compound, space group, system, method, remark, result
hcp silver, -, relaxed from hcp, rSCAN, doubtful: it includes the strain energy of another functional's geometry, energy relative to fcc 4.76 meV/atom
WTe2 (tungsten ditelluride), -, "free-standing 2D crystal, biaxial in-plane strain ε = +1.6%", CHGNet 0.3.0 (machine-learned potential), -, strain energy Es 2.887 meV/atom; average in-plane stress (tensile positive) 0.706 N/m
cubic Au2PdSn, Fm-3m, using the Au2NiSn cell parameters, r²SCAN, -, "mean distance to the closest neighbouring atom 2.799 Å; ⟨dNN⟩ (Pd site, 8-fold coordination) 2.799 Å"
BaAl2HfO6, R32, -, LDA, -, heat of formation -3.27 eV/atom